Computed values

Formula & Space group & Method & Energy relative to the composition-weighted average of YSc2N3 and AlSc2N3 in their C2/m forms [meV per atom] \\
\hline
Sc4AlYN6 & Cm & r²SCAN & 13.37 \\